{"compound": "NiMnCl4", "space_group": "P2/m", "method": "r2SCAN+U+rVV10", "magnitude of e²qQ/h at the Mn site [MHz]": 7.46, "position of the highest-frequency peak in the manganese NQR spectrum [MHz]": 1.98}
{"compound": "C21H16FN", "space_group": "P-1, triclinic", "method": "r2SCAN+rVV10", "hole effective mass at 13° from the c* axis [m₀]": 3.6, "hole effective mass along the b axis [m₀]": 7.6}
{"compound": "ErNi2Si2", "space_group": "I4/mmm, tetragonal", "method": "r2SCAN", "remark": "metallic, and in good metals electrons carry most of the heat", "electronic heat conductivity λe at room temperature by the Wiedemann–Franz–Lorenz law [W m-1 K-1]": 44, "bulk/shear modulus ratio": 1.95, "longitudinal sound velocity [km s⁻¹]": 5.71, "transverse wave speed cT [km s⁻¹]": 3.15, "average sound velocity [km s⁻¹]": 3.51, "T_Debye [K]": 428, "minimum lattice thermal conductivity [W m-1 K-1]": 1.1}
{"compound": "Hf4FeP", "space_group": "P4/mcc, tetragonal", "method": "r2SCAN", "remark": "metallic, and in good metals electrons carry most of the heat", "bulk/shear modulus ratio": 2.42, "longitudinal sound velocity [km s⁻¹]": 4.17, "transverse wave speed cT [km s⁻¹]": 2.15, "average sound velocity [km s⁻¹]": 2.41, "T_Debye [K]": 273, "minimum lattice thermal conductivity [W m-1 K-1]": 0.68}
{"compound": "Mo3Al4Ge2", "space_group": "C2, monoclinic", "method": "r2SCAN", "4d-projected electron count per Mo site in the occupied bands": 5.5, "barycentre of the filled part of the Mo 4d band referenced to the Fermi energy [eV]": -2.11, "3p-projected electron count per Al site in the occupied bands": 2.0, "barycentre of the filled part of the Al 3p band referenced to the Fermi energy [eV]": -3.63, "4s-projected electron count per Ge site in the occupied bands": 1.2, "barycentre of the filled part of the Ge 4s band referenced to the Fermi energy [eV]": -8.83}
{"compound": "SrNi3Zn2", "space_group": "P6/mmm, hexagonal", "method": "r2SCAN", "electric field gradient Vzz at Sr [×10²¹ V/m²]": 4.04, "(Vxx − Vyy)/Vzz at the Sr site": 0.00, "magnitude of e²qQ/h at the Sr site [MHz]": 29.8, "position of the highest-frequency peak in the strontium NQR spectrum [MHz]": 4.96, "electric field gradient Vzz at Ni [×10²¹ V/m²]": -2.66, "(Vxx − Vyy)/Vzz at the Ni site": 0.33}
{"compound": "AgNi3(HPO4)2(PO4)", "space_group": "C2/c", "method": "r2SCAN+U", "Weiss temperature [K]": -6.2}
{"compound": "AgPSe2", "space_group": "P2_12_12_1, orthorhombic", "method": "r2SCAN+rVV10", "minimum P–Se interatomic distance [Å]": 2.26, "minimum Ag–Se interatomic distance [Å]": 2.56}